Relaxed structures from a DFT study of Co substituting for Ru at the coincidence interface of RuAl(110) with Si-terminated 3C-SiC(111)

They can include metastable forms and reference structures, such as a clean host or a free molecule. Learned potentials proposed many of the starting structures, and made any amorphous part.

A periodic cell (Al78C80CoRu77Si80, net moment 0.7 μB), relaxed in r2SCAN with the first 66 atoms held:
316
Lattice="-8.9482 8.4365 0 -5.9655 -12.6547 0 -0.5415 -0.1772 22.9711" pbc="T T T"
Si -8.289 -10.577 20.204
Si -5.266 -9.76 20.234
Si -10.53 -8.459 20.198
Si -4.512 -6.818 20.2
Si -12.781 -6.377 20.186
Si -9.772 -5.571 20.23
Si -6.78 -4.674 20.187
Si -14.988 -4.277 20.176
Si -3.815 -3.89 20.176
Si -11.979 -3.455 20.225
Si -9.026 -2.583 20.207
Si -6.049 -1.75 20.206
Si -3.044 -0.958 20.249
Si -11.249 -0.465 20.199
Si -8.294 0.38 20.213
Si -5.274 1.254 20.211
Si -10.504 2.497 20.154
Si -7.533 3.328 20.23
Si -9.776 5.386 20.202
Si -7.515 -7.658 20.253
C -7.003 -9.369 20.807
C -9.242 -7.257 20.842
C -3.278 -5.556 20.793
C -11.516 -5.171 20.834
C -8.513 -4.281 20.769
C -5.529 -3.414 20.829
C -2.553 -2.675 20.818
C -10.742 -2.168 20.755
C -12.961 -0.067 20.777
C -10.011 0.809 20.804
C -7.011 1.589 20.839
C -9.258 3.713 20.79
C -6.299 4.602 20.774
C -8.579 6.693 20.828
C -6.235 -6.356 20.936
C -13.73 -3.068 20.883
C -7.768 -1.312 20.882
C -4.812 -0.457 20.858
C -1.851 0.372 20.894
C -4.04 2.533 20.858
Ru -6.372 -0.106 22.499
Ru -6.388 -4.475 22.636
Ru -15.377 -4.432 22.608
Ru -3.488 -0.151 22.619
Ru -9.481 -8.559 22.699
Ru -6.478 -8.618 22.744
Ru -3.326 -4.41 22.695
Ru -9.369 -4.341 22.678
Ru -9.439 -0.077 22.74
Al -11.008 1.851 22.734
Al -10.937 -6.439 22.801
Ru -12.351 -4.352 22.76
Al -4.968 -2.362 22.795
Al -2.024 -2.256 22.817
Al -10.909 -2.214 22.808
Al -7.884 -2.237 22.832
Al -7.847 1.945 22.787
Ru -6.439 4.141 22.818
Al -7.944 6.161 22.79
Al -7.885 -10.7 22.891
Al -7.975 -6.51 22.857
Al -4.991 -6.472 22.894
Al -13.923 -2.303 22.874
Ru -12.575 -0.149 22.872
Al -4.851 2.02 22.853
Ru -9.382 3.953 22.886
Al -7.369 -4.182 1.831
Al -4.389 -4.202 1.837
Ru -5.88 -2.082 1.837
Ru -8.9 2.182 1.823
Ru -8.884 6.322 1.838
Ru -5.905 -10.545 1.912
Al -10.322 -8.41 1.908
Al -7.414 -8.408 1.865
Ru -11.859 -6.303 1.897
Ru -8.898 -6.27 1.892
Ru -5.918 -6.302 1.933
Al -13.359 -4.201 1.901
Al -10.404 -4.169 1.912
Ru -11.873 -2.057 1.89
Ru -8.869 -2.084 1.86
Ru -2.932 -2.062 1.864
Al -10.331 0.021 1.907
Al -7.375 0.029 1.861
Al -4.421 0.02 1.853
Al -1.397 0.002 1.889
Ru -11.866 2.106 1.906
Ru -5.878 2.129 1.853
Ru -2.895 2.099 1.907
Al -4.477 -8.419 1.987
Al -7.351 4.249 1.992
Al -10.452 4.256 1.957
Al -7.373 -10.539 4.038
Ru -8.866 -8.421 3.992
Ru -5.925 -8.421 4.027
Al -10.377 -6.303 4.014
Al -7.4 -6.297 4.019
Al -4.408 -6.31 4.041
Ru -14.845 -4.209 3.997
Ru -11.88 -4.195 3.999
Ru -8.876 -4.184 3.97
Ru -5.888 -4.188 3.964
Ru -2.944 -4.194 4.008
Al -13.36 -2.083 4.037
Al -10.382 -2.076 3.994
Al -7.383 -2.077 3.983
Al -4.397 -2.078 4.004
Al -1.426 -2.091 4.003
Ru -11.863 0.034 4.02
Ru -8.877 0.038 3.978
Ru -5.897 0.023 3.961
Ru -2.909 0.014 3.988
Al -10.369 2.138 4.017
Al -7.411 2.137 3.98
Al -4.406 2.125 4.005
Ru -8.899 4.241 4.007
Ru -5.882 4.233 4.004
Al -7.403 6.339 4.001
Al -10.383 -8.418 6.086
Al -7.386 -8.426 6.117
Al -4.414 -8.406 6.122
Ru -11.886 -6.317 6.122
Ru -8.875 -6.309 6.109
Ru -5.905 -6.307 6.149
Al -13.372 -4.192 6.108
Al -10.375 -4.196 6.056
Al -7.392 -4.191 6.056
Al -4.406 -4.197 6.117
Ru -11.865 -2.071 6.146
Ru -8.9 -2.078 6.091
Ru -5.889 -2.094 6.098
Al -10.375 0.039 6.104
Al -7.392 0.026 6.075
Al -4.401 0.012 6.071
Al -1.42 0.015 6.115
Ru -5.922 2.139 6.094
Ru -2.913 2.111 6.112
Ru -8.887 2.151 6.146
Al -10.381 4.242 6.121
Al -7.389 4.242 6.087
Ru -8.888 6.34 6.148
Ru -5.892 -10.526 6.17
Ru -2.897 -2.092 6.155
Ru -11.861 2.151 6.156
Ru -8.897 -4.203 8.138
Al -7.41 -2.086 8.124
Al -4.449 2.132 8.109
Co -5.932 4.253 8.143
Al -7.404 -10.543 8.246
Ru -8.91 -8.433 8.166
Al -10.373 -6.326 8.15
Ru -14.855 -4.225 8.245
Ru -11.844 -4.197 8.17
Ru -5.936 -4.241 8.195
Al -4.395 -2.13 8.235
Al -10.386 -2.047 8.238
Ru -5.871 0.006 8.154
Ru -2.932 -0.023 8.241
Ru -11.876 0.093 8.249
Ru -8.881 0.055 8.196
Al -7.363 2.145 8.234
Ru -8.834 4.267 8.235
Ru -5.905 -8.381 8.26
Al -7.427 -6.331 8.278
Al -4.42 -6.293 8.297
Ru -2.896 -4.187 8.279
Al -13.323 -2.067 8.283
Al -1.414 -2.091 8.343
Al -10.355 2.157 8.32
Al -7.386 6.363 8.272
Al -10.448 -8.411 10.07
Al -7.452 -8.503 10.193
Al -7.521 -4.216 10.182
Al -4.517 -4.202 10.159
Al -13.248 -4.118 10.185
Al -10.316 -4.09 10.2
Al -10.387 0.083 10.235
Al -7.293 0.05 10.182
Al -10.244 4.216 10.226
Al -7.325 4.26 10.179
Al -4.425 -8.434 10.285
Ru -11.829 -6.317 10.319
Ru -8.829 -2.052 10.293
Ru -5.99 -2.11 10.253
Al -4.447 -0.128 10.274
Al -1.492 0.049 10.259
Ru -5.744 2.111 10.314
Ru -3.015 2.109 10.34
Ru -5.884 -10.543 10.368
Ru -9.06 -6.311 10.37
Ru -11.807 -2.053 10.456
Ru -8.765 2.09 10.525
Ru -11.965 2.223 10.647
Ru -6.084 -6.298 10.823
Ru -2.895 -2.3 10.849
Ru -8.819 6.54 10.77
Si -12.728 -6.383 12.547
Si -10.398 2.405 12.528
Si -8.291 -10.541 12.595
Si -5.361 -9.772 12.586
Si -4.506 -6.83 12.607
Si -9.752 -5.507 12.577
Si -15.006 -4.199 12.621
Si -3.851 -3.782 12.648
Si -11.997 -3.299 12.619
Si -9.042 -2.539 12.623
Si -6.072 -1.657 12.573
Si -11.317 -0.585 12.636
Si -5.354 1.327 12.617
Si -7.613 3.247 12.604
Si -10.565 -8.496 12.659
Si -7.586 -7.581 12.651
Si -6.786 -4.629 12.676
Si -3.121 -0.776 12.699
Si -8.335 0.479 12.651
Si -9.808 5.433 12.662
C -3.278 -5.509 13.131
C -6.282 -6.352 13.201
C -11.51 -5.063 13.2
C -2.586 -2.521 13.211
C -6.345 4.573 13.242
C -8.52 6.716 13.169
C -7.069 -9.277 13.284
C -9.315 -7.209 13.28
C -8.523 -4.241 13.283
C -5.555 -3.37 13.287
C -13.752 -2.991 13.306
C -7.794 -1.251 13.268
C -4.843 -0.387 13.284
C -13.04 -0.077 13.274
C -1.82 0.42 13.286
C -10.078 0.742 13.306
C -4.061 2.51 13.332
C -9.318 3.759 13.294
C -10.731 -2.173 13.405
C -7.06 1.65 13.377
Si -3.298 -5.54 15.103
Si -11.518 -5.091 15.123
Si -6.317 4.59 15.143
Si -8.537 6.704 15.13
Si -7.059 -9.299 15.171
Si -9.293 -7.209 15.176
Si -6.286 -6.371 15.152
Si -8.534 -4.247 15.167
Si -5.56 -3.393 15.166
Si -13.761 -2.989 15.175
Si -2.596 -2.549 15.159
Si -10.76 -2.157 15.231
Si -7.797 -1.278 15.165
Si -4.828 -0.418 15.172
Si -13.023 -0.059 15.16
Si -1.828 0.406 15.175
Si -10.044 0.776 15.175
Si -7.051 1.656 15.214
Si -4.06 2.507 15.202
Si -9.301 3.752 15.164
C -5.036 -5.107 15.734
C -11.042 4.184 15.747
C -6.548 -10.996 15.797
C -8.778 -8.887 15.826
C -5.798 -8.054 15.792
C -11.035 -6.787 15.766
C -8.022 -5.951 15.774
C -13.264 -4.695 15.762
C -10.267 -3.861 15.819
C -7.285 -2.983 15.792
C -4.313 -2.126 15.78
C -12.512 -1.739 15.813
C -1.327 -1.309 15.758
C -9.517 -0.89 15.83
C -6.546 -0.034 15.831
C -3.556 0.807 15.818
C -11.779 1.218 15.767
C -8.802 2.062 15.798
C -5.8 2.921 15.816
C -8.049 5.016 15.768
Si -6.545 -10.998 17.685
Si -8.777 -8.886 17.71
Si -5.791 -8.065 17.697
Si -11.029 -6.793 17.67
Si -8.024 -5.958 17.685
Si -5.042 -5.117 17.651
Si -13.259 -4.691 17.665
Si -10.268 -3.855 17.705
Si -7.286 -2.991 17.681
Si -4.31 -2.148 17.682
Si -12.504 -1.737 17.696
Si -1.328 -1.321 17.678
Si -9.519 -0.886 17.696
Si -6.543 -0.033 17.707
Si -3.558 0.805 17.704
Si -11.768 1.211 17.664
Si -8.783 2.058 17.681
Si -5.795 2.923 17.692
Si -11.032 4.17 17.657
Si -8.042 5.005 17.673
C -8.275 -10.593 18.322
C -5.285 -9.767 18.321
C -10.515 -8.471 18.302
C -7.51 -7.632 18.339
C -4.548 -6.797 18.3
C -12.774 -6.379 18.291
C -9.767 -5.552 18.319
C -6.769 -4.695 18.286
C -15.004 -4.265 18.29
C -3.814 -3.847 18.275
C -12.015 -3.443 18.313
C -9.007 -2.582 18.314
C -6.036 -1.73 18.32
C -3.062 -0.898 18.334
C -11.254 -0.471 18.292
C -8.275 0.371 18.323
C -5.284 1.232 18.325
C -10.523 2.476 18.27
C -7.532 3.311 18.31
C -9.778 5.422 18.287

A periodic cell (Al78C80CoRu77Si80, net moment 1.7 μB), relaxed in r2SCAN with the first 66 atoms held:
316
Lattice="-8.9482 8.4365 0 -5.9655 -12.6547 0 -0.5415 -0.1772 22.9711" pbc="T T T"
Si -8.289 -10.577 20.204
Si -5.266 -9.76 20.234
Si -10.53 -8.459 20.198
Si -4.512 -6.818 20.2
Si -12.781 -6.377 20.186
Si -9.772 -5.571 20.23
Si -6.78 -4.674 20.187
Si -14.988 -4.277 20.176
Si -3.815 -3.89 20.176
Si -11.979 -3.455 20.225
Si -9.026 -2.583 20.207
Si -6.049 -1.75 20.206
Si -3.044 -0.958 20.249
Si -11.249 -0.465 20.199
Si -8.294 0.38 20.213
Si -5.274 1.254 20.211
Si -10.504 2.497 20.154
Si -7.533 3.328 20.23
Si -9.776 5.386 20.202
Si -7.515 -7.658 20.253
C -7.003 -9.369 20.807
C -9.242 -7.257 20.842
C -3.278 -5.556 20.793
C -11.516 -5.171 20.834
C -8.513 -4.281 20.769
C -5.529 -3.414 20.829
C -2.553 -2.675 20.818
C -10.742 -2.168 20.755
C -12.961 -0.067 20.777
C -10.011 0.809 20.804
C -7.011 1.589 20.839
C -9.258 3.713 20.79
C -6.299 4.602 20.774
C -8.579 6.693 20.828
C -6.235 -6.356 20.936
C -13.73 -3.068 20.883
C -7.768 -1.312 20.882
C -4.812 -0.457 20.858
C -1.851 0.372 20.894
C -4.04 2.533 20.858
Ru -6.372 -0.106 22.499
Ru -6.388 -4.475 22.636
Ru -15.377 -4.432 22.608
Ru -3.488 -0.151 22.619
Ru -9.481 -8.559 22.699
Ru -6.478 -8.618 22.744
Ru -3.326 -4.41 22.695
Ru -9.369 -4.341 22.678
Ru -9.439 -0.077 22.74
Al -11.008 1.851 22.734
Al -10.937 -6.439 22.801
Ru -12.351 -4.352 22.76
Al -4.968 -2.362 22.795
Al -2.024 -2.256 22.817
Al -10.909 -2.214 22.808
Al -7.884 -2.237 22.832
Al -7.847 1.945 22.787
Ru -6.439 4.141 22.818
Al -7.944 6.161 22.79
Al -7.885 -10.7 22.891
Al -7.975 -6.51 22.857
Al -4.991 -6.472 22.894
Al -13.923 -2.303 22.874
Ru -12.575 -0.149 22.872
Al -4.851 2.02 22.853
Ru -9.382 3.953 22.886
Al -7.372 -4.184 1.831
Al -4.392 -4.205 1.837
Ru -5.882 -2.086 1.838
Ru -8.904 2.178 1.82
Ru -8.886 6.32 1.835
Ru -5.907 -10.548 1.911
Al -10.323 -8.413 1.906
Al -7.416 -8.41 1.864
Ru -11.861 -6.304 1.897
Ru -8.9 -6.272 1.891
Ru -5.92 -6.304 1.933
Al -13.363 -4.203 1.9
Al -10.405 -4.17 1.911
Ru -11.875 -2.059 1.889
Ru -8.871 -2.087 1.859
Ru -2.936 -2.065 1.862
Al -10.334 0.018 1.907
Al -7.377 0.027 1.86
Al -4.423 0.018 1.853
Al -1.4 -0.001 1.889
Ru -11.87 2.1 1.906
Ru -5.88 2.125 1.854
Ru -2.896 2.096 1.905
Al -4.481 -8.422 1.988
Al -7.353 4.246 1.988
Al -10.458 4.252 1.954
Al -7.376 -10.544 4.036
Ru -8.868 -8.427 3.989
Ru -5.932 -8.425 4.027
Al -10.38 -6.308 4.013
Al -7.406 -6.302 4.019
Al -4.416 -6.315 4.043
Ru -14.85 -4.214 3.998
Ru -11.886 -4.197 3.997
Ru -8.881 -4.189 3.97
Ru -5.896 -4.192 3.964
Ru -2.952 -4.2 4.006
Al -13.368 -2.086 4.035
Al -10.385 -2.08 3.995
Al -7.391 -2.082 3.984
Al -4.403 -2.084 4.002
Al -1.435 -2.097 3.994
Ru -11.869 0.03 4.02
Ru -8.882 0.033 3.977
Ru -5.902 0.015 3.96
Ru -2.912 0.008 3.988
Al -10.375 2.133 4.012
Al -7.419 2.132 3.974
Al -4.406 2.118 4.001
Ru -8.908 4.236 3.998
Ru -5.885 4.226 3.996
Al -7.407 6.334 3.995
Al -10.372 -8.428 6.072
Al -7.395 -8.433 6.12
Al -4.424 -8.41 6.122
Ru -11.892 -6.308 6.106
Ru -8.879 -6.311 6.112
Al -13.378 -4.195 6.111
Al -10.384 -4.199 6.055
Al -7.403 -4.195 6.062
Al -4.417 -4.206 6.117
Ru -11.876 -2.073 6.142
Ru -8.908 -2.086 6.095
Ru -5.897 -2.105 6.099
Al -10.384 0.03 6.105
Al -7.403 0.013 6.075
Al -4.404 0.001 6.072
Al -1.426 0.008 6.12
Ru -8.9 2.139 6.138
Ru -5.928 2.111 6.072
Ru -2.913 2.099 6.111
Al -10.39 4.234 6.116
Al -7.416 4.232 6.062
Ru -8.901 6.337 6.133
Ru -5.899 -10.531 6.172
Ru -5.92 -6.313 6.153
Ru -2.906 -2.101 6.151
Ru -11.87 2.144 6.153
Ru -8.92 -4.214 8.149
Al -7.417 -2.101 8.132
Al -4.448 2.109 8.108
Ru -5.948 4.248 8.149
Ru -8.903 -8.438 8.179
Al -10.384 -6.331 8.161
Ru -5.949 -4.255 8.204
Ru -11.852 -4.215 8.19
Al -10.401 -2.051 8.238
Al -4.405 -2.139 8.231
Ru -8.891 0.042 8.197
Ru -5.881 -0.013 8.15
Al -7.384 2.118 8.23
Ru -8.875 4.262 8.235
Al -7.411 6.364 8.246
Al -7.41 -10.552 8.252
Ru -5.914 -8.384 8.262
Al -7.449 -6.337 8.293
Al -4.428 -6.3 8.293
Ru -14.859 -4.236 8.251
Ru -2.91 -4.195 8.274
Al -13.336 -2.071 8.284
Al -1.424 -2.099 8.328
Ru -2.938 -0.036 8.251
Ru -11.888 0.085 8.25
Al -10.368 2.145 8.312
Al -10.444 -8.428 10.098
Al -7.457 -8.51 10.2
Al -7.538 -4.215 10.189
Al -4.511 -4.205 10.158
Al -13.266 -4.093 10.187
Al -10.328 -4.081 10.211
Al -7.298 0.032 10.185
Al -10.402 0.074 10.233
Al -10.264 4.195 10.223
Al -7.362 4.243 10.188
Al -4.44 -8.44 10.286
Co -11.833 -6.287 10.282
Ru -8.842 -2.053 10.291
Ru -5.985 -2.126 10.262
Al -4.457 -0.141 10.277
Al -1.482 0.036 10.261
Ru -5.749 2.077 10.317
Ru -5.899 -10.55 10.381
Ru -9.148 -6.308 10.403
Ru -3.02 2.091 10.353
Ru -11.817 -2.056 10.459
Ru -8.786 2.071 10.53
Ru -11.987 2.209 10.648
Ru -6.128 -6.303 10.837
Ru -8.728 6.524 10.795
Ru -2.858 -2.297 10.853
Si -12.724 -6.371 12.531
Si -10.396 2.405 12.529
Si -8.278 -10.541 12.601
Si -5.354 -9.772 12.592
Si -4.501 -6.829 12.609
Si -9.749 -5.495 12.596
Si -14.992 -4.179 12.624
Si -3.843 -3.779 12.649
Si -11.993 -3.291 12.624
Si -9.032 -2.532 12.625
Si -6.065 -1.651 12.577
Si -11.313 -0.583 12.639
Si -5.346 1.331 12.613
Si -7.6 3.252 12.6
Si -10.538 -8.49 12.659
Si -7.572 -7.582 12.668
Si -6.783 -4.624 12.68
Si -3.109 -0.771 12.701
Si -8.331 0.483 12.653
Si -9.798 5.435 12.663
C -3.271 -5.506 13.13
C -6.271 -6.346 13.207
C -11.511 -5.059 13.198
C -2.578 -2.517 13.211
C -6.328 4.587 13.22
C -8.518 6.726 13.168
C -7.061 -9.277 13.294
C -9.299 -7.199 13.29
C -8.517 -4.233 13.292
C -5.547 -3.367 13.287
C -13.74 -2.984 13.322
C -7.786 -1.244 13.272
C -4.833 -0.383 13.285
C -13.036 -0.074 13.279
C -1.809 0.423 13.291
C -10.074 0.744 13.309
C -4.05 2.513 13.333
C -9.308 3.761 13.29
C -10.723 -2.169 13.409
C -7.054 1.656 13.377
Si -3.293 -5.538 15.104
Si -11.518 -5.086 15.121
Si -6.308 4.598 15.132
Si -8.532 6.709 15.128
Si -7.054 -9.297 15.178
Si -9.285 -7.203 15.183
Si -6.282 -6.367 15.158
Si -8.529 -4.241 15.173
Si -5.554 -3.39 15.167
Si -13.754 -2.984 15.184
Si -2.59 -2.546 15.159
Si -10.755 -2.153 15.233
Si -7.79 -1.273 15.167
Si -4.821 -0.415 15.172
Si -13.019 -0.056 15.163
Si -1.821 0.409 15.179
Si -10.039 0.779 15.178
Si -7.046 1.661 15.213
Si -4.053 2.51 15.201
Si -9.294 3.754 15.161
C -5.031 -5.104 15.735
C -11.036 4.186 15.745
C -6.543 -10.993 15.803
C -8.773 -8.883 15.83
C -5.794 -8.051 15.796
C -11.029 -6.781 15.764
C -8.016 -5.945 15.78
C -13.261 -4.692 15.765
C -10.264 -3.858 15.82
C -7.279 -2.978 15.794
C -4.307 -2.124 15.78
C -12.506 -1.735 15.818
C -1.321 -1.307 15.759
C -9.511 -0.886 15.832
C -6.54 -0.029 15.831
C -3.55 0.811 15.819
C -11.775 1.221 15.768
C -8.798 2.066 15.798
C -5.795 2.927 15.81
C -8.042 5.02 15.761
Si -6.542 -10.997 17.688
Si -8.775 -8.884 17.712
Si -5.788 -8.063 17.7
Si -11.027 -6.791 17.67
Si -8.021 -5.956 17.689
Si -5.038 -5.115 17.652
Si -13.257 -4.69 17.667
Si -10.267 -3.853 17.705
Si -7.282 -2.988 17.683
Si -4.306 -2.146 17.683
Si -12.5 -1.735 17.699
Si -1.325 -1.32 17.679
Si -9.516 -0.884 17.698
Si -6.54 -0.03 17.707
Si -3.555 0.807 17.704
Si -11.765 1.213 17.665
Si -8.78 2.06 17.681
Si -5.792 2.927 17.689
Si -11.029 4.171 17.656
Si -8.038 5.007 17.67
C -8.273 -10.591 18.324
C -5.282 -9.766 18.323
C -10.513 -8.469 18.301
C -7.507 -7.63 18.341
C -4.546 -6.795 18.301
C -12.771 -6.378 18.291
C -9.765 -5.55 18.319
C -6.766 -4.693 18.287
C -15.002 -4.264 18.291
C -3.81 -3.845 18.275
C -12.013 -3.441 18.314
C -9.004 -2.58 18.315
C -6.033 -1.728 18.32
C -3.059 -0.896 18.334
C -11.25 -0.469 18.293
C -8.272 0.373 18.323
C -5.282 1.236 18.324
C -10.52 2.478 18.27
C -7.529 3.313 18.309
C -9.774 5.423 18.286
